First-principles data

| Crystal | Space group | Case | Functional | Result |
|---|---|---|---|---|
| A15 Ta3Si | - | - | DFT (r2SCAN) | V/N 17 A^3/atom |
| lead hydroxide | Fdd2 | - | DFT (PBE) | net magnetization 0.0 μ_B/atom |
| beta-manganese dioxide | P42/mnm | - | PBE+U | energy gain of the most stable altermagnetic configuration over the lowest non-altermagnetic one 4.3 meV per magnetic atom; average altermagnetic spin splitting 0.077 eV; maximum altermagnetic splitting ΔE_max 0.63 eV |
| lanthanum pentaphosphide | P21/m | start: r²SCAN | GW (G0W0 from r²SCAN) | theoretical energy gap 0.4 eV |
| Na2TiN2 | P42/mcm | - | hybrid DFT (HSE06) | net magnetization 0.0 μ_B/atom |
| TiCoB3 | Imma | - | DFT (r2SCAN) | V/N 8 A^3/atom |
| Tl2PbCdSe4 | C2 | compare: mixture | RPBE | Eg (RPBE) 0.76 eV |
| BaAg2SnS4 | I222 | - | hybrid DFT (HSE06) | heat of formation -0.9 eV/atom |